First-principles data

a 2-atom Rh cluster on bare Ge(100), with buckled dimers (p(2×2)) (lowest form found, including any reaction with the surface) was studied in r2SCAN+rVV10 (remark: this method missed its lab check; an atom lies within the surface; the lowest form lies wholly beneath the top layer; it reacts with the surface, and a lower structure may well be missing), where its cluster binding energy per atom vs. separated adatoms on the surface (positive = bound) equals -0.33 eV and its per-atom energy with the bulk metal as zero equals 0.07 eV.
Within HSE06 on r2SCAN geometries, an O atom (bonded to 3 Ga; 3.42 Å from the defect) at an O vacancy with one H 2.3 Å away (charge -1; as H on metal; the missing O was bonded to 3 Ga; the metals nearest to the vacant site are Ga at 1.0 Å, Ga at 1.7 Å, Ga at 3.0 Å, Ga at 3.5 Å and Ga at 3.6 Å) in amorphous Ga2O3 (remark: such values missed their lab check; a learned potential made the glass; metals trap two of the electrons; includes a lasting rearrangement of the glass) is found to have a ¹⁷O quadrupole coupling C_Q (eQV_zz/h) of 6.34 MHz.
the reaction Ti(N(CH3)2)* + H* → Ti* + HN(CH3)2* on Si/Ti-terminated Ti5Si3(0001) was studied in harmonic transition-state theory on optB88-vdW//rev-vdW-DF2 (remark: the same calculation in rev-vdW-DF2 missed its lab check on barriers; the program warned about an electronic state; the saddle is only one stage's, and another may be higher; DFT didn't follow the whole path), where its log10 of the forward reaction rate per site in s⁻¹ at unit coverages and 200 °C equals -8.2, its log10 of the forward reaction rate per site in s⁻¹ at unit coverages and 300 °C equals -4.3, its log10 of the forward reaction rate per site in s⁻¹ at unit coverages and 400 °C equals -1.7 and its lg(k_rev/s⁻¹) at 300 °C, site-normalised, unit coverages equals 10.2.
the protolysis reaction SnCl4(g) + CH3CH(CH3)OH(g) → Sn(CH3CH(CH3)O)Cl3(g) + HCl(g) was studied in ωB97M-V//ωB97X-D3(BJ), where its Eckart tunneling coefficient of the highest-lying transition state at 100 °C equals 1, its Eckart tunneling coefficient of the highest-lying transition state at 200 °C equals 1, its Eckart tunneling coefficient of the highest-lying transition state at 300 °C equals 1 and its Eckart tunneling coefficient of the highest-lying transition state at 400 °C equals 1.
Within r2SCAN on r2SCAN+rVV10 geometries, an I atom (bonded to Si, and to 2 Co of the surface; one of 2 alike) of intact adsorbed SiH2I2 on clean (0001) surface of cobalt (coverage = 1.19/nm2) (remark: at best metastable, as a reacted form is lower) is found to have a Bader effective charge of iodine in the ground state of -0.38 e, a Bader charge on I in the core-hole state, including the charge of the hole of -0.05 e and a Bader electrons gained by the adsorbate upon core-hole creation (overestimates the charge transfer) of 0.84.
La on Zr's site next to W on Hf's site in HfZrO4 [Pc] (polar orthorhombic phase, Hf and Zr in alternate (001) planes, charge 0, spin 1/2, about C1 symmetry, nucleus: Zr with 7 O at 2.03 to 2.26 Å, 3.46 Å from the atom with the most spin) was studied in r2SCAN on HSE06 geometries, where its spin density integrated over the atom's Voronoi cell equals 0.005 electrons.
Within HSE, Si migration by the interstitial mechanism in zinc-blende GaAs [F-43m] (path: the lowest for long-range travel, charge 0) (remark: a rival form or path lies close; the same calculation in r2SCAN missed its lab check) is found to have a lowest principal value of the elastic dipole difference, saddle point minus orientation-averaged ground state (positive = expansive) of -3.1 eV, a ΔP2 (ΔP1 ≤ ΔP2 ≤ ΔP3), principal values of the saddle-point elastic dipole minus the orientation-averaged ground-state dipole, positive = expansive of -2.2 eV and a highest principal value of the activation elastic dipole tensor (saddle point minus orientation-averaged ground state, positive for expansion) of 2.0 eV.
Within r2SCAN on r2SCAN+rVV10 geometries, a surface W atom (bonded to H and 10 W; level with the adsorbate-free surface's top heavy atom; one of 3 alike) beside the adsorbed product of the step Me* → CH2* + H* (earlier: Me is adsorbed alone) on clean (110) surface of tungsten (coverage = 0.88/nm2) (remark: the product may have lower forms) is found to have a Bader effective charge of tungsten in the ground state of 0.09 e, a Bader charge on W in the core-hole state, including the charge of the hole of -0.49 e and a highest minus lowest initial-state W 4f7/2 core-level shift (CLS) among like atoms of 0.09 eV.